First-principles data

| Crystal | System | Functional | Remark | net Nb deposition per ALD cycle at 200 °C [atoms/nm²] | net Si deposition per ALD cycle at 200 °C [atoms/nm²] | net Nb deposition per ALD cycle at 300 °C [atoms/nm²] | net Si deposition per ALD cycle at 300 °C [atoms/nm²] | net Nb deposition per ALD cycle at 400 °C [atoms/nm²] | net Si deposition per ALD cycle at 400 °C [atoms/nm²] |
|---|---|---|---|---|---|---|---|---|---|
| thermal ALD of NbSi2 on Si-terminated NbSi2(10-12) from NbCp(CO)4, then SiH3N(CH3)2 | doses: 10 Pa for 2 s then 100 Pa for 10 s, with 5 s purges | a mean-field microkinetic model on RPBE//rev-vdW-DF2 (worse than guessing on published processes) | this model missed its lab check; the model has no sink for the precursor's carbon, so any that stays limits growth; saturation is unsure, as dense layers rebuild the surface; no growth of NbSi2; that may be false, as this functional puts deposition too far uphill | 0.00 | 0.00 | 0.00 | 0.00 | 0.00 | 0.00 |